According to DFT-r2SCAN, Mn2NiZn (P4mm) has a permittivity at 633 nm (ε1) of 7.0 and a permittivity at 633 nm (ε2) of 22.
At the DFT-r2SCAN level, Pd5InBi2 (I4/mmm) shows a calculated band gap with spin-orbit coupling of 0.00 eV.
According to DFT-r2SCAN, La₃Ni₂Rh₄ (P-1, triclinic) has a plasma frequency of 2.63 eV, a rms Fermi velocity of 2.83 ×10⁵ m/s, a resistivity times mean free path of 21.6 ×10⁻¹⁶ Ω m², a lowest plasma frequency of 2.37 eV, a highest plasma frequency of 2.81 eV and a resistivity times mean free path along best axis of 19.4 ×10⁻¹⁶ Ω m².
According to r2SCAN+rVV10 shifted to the HSE06 gap, ordered Cs₁.₅K₀.₅Se (P-4m2, tetragonal) has a refractive index at long wavelengths of 1.88, an electronic permittivity of 3.52, a refractive index at 589 nm of 1.98, a birefringence at long wavelengths of 0.001, a birefringence at 589 nm of 0.002 and an onset of direct absorption at 1 per μm of 3.22 eV.
At the DFT-r2SCAN level, Sc2Hf4In3N3 (C2/c) shows a states at the Fermi level per eV per atom of its element (Sc 3d) of 0.37, a states at the Fermi level per eV per atom of its element (Hf 5d) of 0.40, a states at the Fermi level per eV per atom of its element (In 5s) of 0.025, a states at the Fermi level per eV per atom of its element (In 5p) of 0.13 and a states at the Fermi level per eV per atom of its element (N 2p) of 0.030.
According to DFT-r2SCAN, Al₂Rh₂Sr (P4/nmm, tetragonal) has a volume of 19.0 Å³ per atom.
According to DFT-r2SCAN, CoCuTi₂ (P4/mmm, tetragonal) has a volume of 13.9 Å³ per atom.
At the DFT-r2SCAN level, Au₆Ge₂Sr (C2/m, monoclinic) shows an absorption of a small sphere in water (400 to 700 nm) of 19 μm²/μm³ and an absorption of a small sphere in water (700 to 1350 nm) of 4.7 μm²/μm³.